formula, space group, case, method, remark, result
rhombohedral La2SiBr2, R-3m, -, rVV10, doubtful, hole mass (harmonic mean over directions) 0.854 m_e
triclinic Cu2ZnCdGa2S6, P1, (001) in-plane biaxial strain of +1.2%, BEEF-vdW, -, hole mass (harmonic mean over directions) 0.421 m_e
tetragonal Sr2Sc2O5, P4/mmm, -, mBJ, -, hole mass (harmonic mean over directions) 1.361 m_e
BaCa3S4, Cmmm, -, PBEsol, -, hole mass (harmonic mean over directions) 0.506 m_e
triclinic PbBiAsSe5, P-1, -, HISS, doubtful, hole mass (harmonic mean over directions) 0.698 m_e
orthorhombic LaSO, Cmce, "biaxially strained by -3.6% in the (010) plane, cell otherwise fixed", r²SCAN, doubtful, hole mass (harmonic mean over directions) 1.021 m_e
monoclinic C5H8Te3, C2/c, at 2 gigapascals, LDA, -, hole mass (harmonic mean over directions) 0.788 m_e
monoclinic C2H2N6O4, P2_1/c, at 6 gigapascals, LDA, doubtful, hole mass (harmonic mean over directions) 5.482 m_e
InAl2P2Sb, Imm2, -, r²SCAN, -, hole mass (harmonic mean over directions) 0.326 m_e
Sr3CaO12, C2, +3.6% shear strain between [010] and [001], r²SCAN, -, hole mass (harmonic mean over directions) 2.249 m_e; energy relative to the unstrained cell 1.020 meV/atom; shear stress 0.656 GPa
NaBaTiBiO6, F-43m, -, mBJ, doubtful, hole mass (harmonic mean over directions) 1.641 m_e
Ba3ZrTi2O9, Amm2, at 12 GPa, PBEsol, doubtful, hole mass (harmonic mean over directions) 1.192 m_e